compound; symmetry; case; theory; remark; axial ¹⁹³Ir hyperfine coupling b (A∥ = a + 2b) [MHz]
alpha-gallium nitride; -; Ir interstitial, charge +2, spin 1/2, about Cs symmetry, nucleus: Ir with 3 N at 1.74 to 2.18 Å and 4 Ga at 2.33 to 2.73 Å, part of the defect and with the most spin; DD-PBE0 on HSE06 geometries; "transition-metal guests' couplings missed their lab check; this charge is never the stable one; the orbital term is left out, and may be large; the isotropic part lacks core polarization"; -18.1
zinc blende gallium arsenide; F-43m; substitutional Ir impurity at the Ga site, charge +1, spin 1/2, about C3v symmetry, nucleus: Ir with 4 As at 2.38 to 2.40 Å, part of the defect and with the most spin; HSE06; "transition-metal guests' couplings missed their lab check; sensitive to the k-mesh; the orbital term is left out, and may be large; the isotropic part lacks core polarization; in a test radical the isotropic part was over 25% off the all-electron value"; 23.1
m-zirconia; -; substitutional Ir impurity at the Zr site, charge +3, spin 2, about C1 symmetry, nucleus: Ir with 6 O at 1.86 to 2.00 Å, part of the defect and with the most spin; r2SCAN on HSE06 geometries; "transition-metal guests' couplings missed their lab check; the orbital term is left out, and may be large; the isotropic part lacks core polarization; in a test radical the isotropic part was over 25% off the all-electron value"; 0.52